| Crystal | Functional | Remark | Result |
|---|---|---|---|
| Ta adatom on a free-standing 1H-MoS2 monolayer containing a single top-layer S vacancy | HSE06+rVV10 on r2SCAN+rVV10 geometries | not checked against measurements; from below, a trap on the path costs more to leave | activation energy for passing through the sheet from above, starting from the landing site 3.75 eV; through-layer migration barrier for an atom landing on the lower face, relative to its landing site 2.03 eV |
| one Ni atom on defect-free freestanding single-layer 1T-PtSe2 | rev-vdW-DF2 on r2SCAN+rVV10 geometries | not checked against measurements; may not be converged | penetration barrier through the sheet from the landing site 1.28 eV |
| one Ru atom on free-standing graphene with a single C vacancy, at 2% biaxial tension | RPBE on r2SCAN+rVV10 geometries | not checked against measurements; leaving the opening costs more | penetration barrier through the sheet from the landing site 3.56 eV |
| one molybdenum atom on an unsupported InSe monolayer with one selenium vacancy on the upper side | RPBE on r2SCAN+rVV10 geometries | not checked against measurements; a trap on the path costs more to leave; from below, a trap on the path costs more to leave; the highest hop lies on one face, not in the crossing; leaving the opening costs more | activation energy for passing through the sheet from above, starting from the landing site 1.02 eV; through-layer migration barrier for an atom landing on the lower face, relative to its landing site 0.15 eV |